When C2HfZr (space group #123) is calculated with DFT (PBEsol), the a is 3.280 Å, the unit-cell parameter c is 4.638 Å, the ρ is 9.777 g/cc, the mean nearest-neighbor separation is 2.319 Å and the average distance from C to its 6 nearest neighbors is 2.319 Å.

When Hf3S4Se2 (space group #8) is calculated with PBE+D3(BJ), the theoretical E_g (direct) is 0.765 eV.

We ran HSE06 hybrid DFT on a Se_Sb⁰ center in NaSbSeTe (space group #160) (28-atom simulation cell) and found that its theoretical energy gap between occupied and unoccupied states is 0.451 eV and its largest single-site spin moment (m_max) is 0.174 Bohr magnetons.

We ran PBE+D3 on CdSnS3 (space group R3m) and found that its average DOS within approximately ±0.2 eV of the Fermi level is 0.241 states/eV per atom.

We ran r2SCAN meta-GGA on As4CdZn (space group #22) and found that its theoretical energy gap is 0.71 eV.

When MgO4Zn3 (space group #156) is calculated with DFT (PBEsol), the a is 3.248 Å and the unit-cell parameter c is 10.35 Å.

When a Ta_Nb center (next to 4 C and 1 N) in CCr2NNb2 (space group #99) (1 out of 8) is calculated with r2SCAN meta-GGA, the average DOS within approximately ±0.4 eV of the Fermi level is 0.419 states/eV per atom.

When the (11-20) surface of GaAl2SbAs2 (space group P3m1) (6.3 Å film) is calculated with rev-vdW-DF2, the theoretical E_g (direct) is 0.305 eV.

When a sheet of litharge (lead monoxide) (2 ML) is calculated with WC, the EA is 2.14 eV.

Experiment gives bulk Si (adamantine, Fd-3m) a band gap of 1.12 eV (300 K). When the (001) surface of diamond cubic Si (space group Fd-3m) (9.5 Å film, hydrogen-capped) is calculated with HSE06@PBE, the theoretical energy gap is 1.96 eV.

We ran DFT (PBEsol) on a Ca3MnO4(010) slab (space group #12) (6.6 Å thick film) and found that its mean nearest-neighbor separation is 2.108 Å, its film thickness t from the outermost nuclear positions is 5.007 Å and its minimum nearest-neighbour distance is 1.953 Å.

When AsIn2P (space group #115) is calculated with revPBE+D3(BJ), the theoretical energy gap between occupied and unoccupied states is 0.191 eV.

We ran PBEsol+U on an Al_Ni center in F6NiZr (space group #225) (1 out of 4) and found that its total spin magnetic moment of the cell is 5 Bohr magnetons and its largest single-site spin moment (m_max) is 1.590 Bohr magnetons.

We ran DFT-LDA on a (11-20) film of GeTe (about 10 Å thick, with Sn for the outermost Ge) and found that its theoretical energy gap is 0.27 eV.

When a hexagonal close-packed ruthenium metal(10-10) slab (4.6 Å thick film) is calculated with DFT-LDA, the mean nearest-neighbor separation is 2.558 Å, the film thickness t from the outermost nuclear positions is 2.811 Å and the minimum nearest-neighbour distance is 2.558 Å.

When AlIn3N6Sc2 (space group #10) is calculated with TPSS (remark: doubtful: it includes the strain energy of another functional's geometry), the energy relative to the composition-weighted average of ScInN2 and AlInN2 in their P2/m forms is 18.51 meV per atom.